DFT-LDA predicts that the (11-20) surface of YAlO3 [R-3c] (8.0 Å film) (remark: doubtful: it includes the strain energy of another functional's geometry) has a surface energy of 1.75 J/m2.